Computed values

With r2SCAN, we obtain for Ca₂Pt₆As [C2/m, no. 12] an absorption cross section per unit volume of a small sphere in water from 400 to 700 nm of 18 μm²/μm³ and an absorption cross section per unit volume of a small sphere in water from 700 to 1350 nm of 4.1 μm²/μm³.

With r2SCAN, we obtain for Sc3Ru2Cu [Cmmm] an absorption cross section per unit volume of a small sphere in water from 400 to 700 nm of 16 μm²/μm³ and an absorption cross section per unit volume of a small sphere in water from 700 to 1350 nm of 6.7 μm²/μm³.

Calculations on BaMgAs2 [I4/mmm] with r²SCAN+rVV10 yield an absorption cross section per unit volume of a small sphere in water from 400 to 700 nm of 12 μm²/μm³ and an absorption cross section per unit volume of a small sphere in water from 700 to 1350 nm of 17 μm²/μm³.

With r2SCAN, we obtain for Y₃MgSc₃S₈ [R3̄m, no. 166] an absorption cross section per unit volume of a small sphere in water from 400 to 700 nm of 17 μm²/μm³ and an absorption cross section per unit volume of a small sphere in water from 700 to 1350 nm of 29 μm²/μm³.

With r2SCAN, we obtain for Hf₄BN₂ [Cmcm, no. 63] an absorption cross section per unit volume of a small sphere in water from 400 to 700 nm of 17 μm²/μm³ and an absorption cross section per unit volume of a small sphere in water from 700 to 1350 nm of 5.1 μm²/μm³.

Calculations on BaPtIn₃ [P4/nmm, no. 129] with r2SCAN yield an absorption cross section per unit volume of a small sphere in water from 400 to 700 nm of 19 μm²/μm³ and an absorption cross section per unit volume of a small sphere in water from 700 to 1350 nm of 5.0 μm²/μm³.

Calculations on Zr₂Rh₃Ir₃ [Pmmm, no. 47] with r2SCAN yield an absorption cross section per unit volume of a small sphere in water from 400 to 700 nm of 11 μm²/μm³ and an absorption cross section per unit volume of a small sphere in water from 700 to 1350 nm of 3.7 μm²/μm³.

With r2SCAN, we obtain for BaSrAuSi3 [Fmmm] an absorption cross section per unit volume of a small sphere in water from 400 to 700 nm of 11 μm²/μm³ and an absorption cross section per unit volume of a small sphere in water from 700 to 1350 nm of 6.1 μm²/μm³.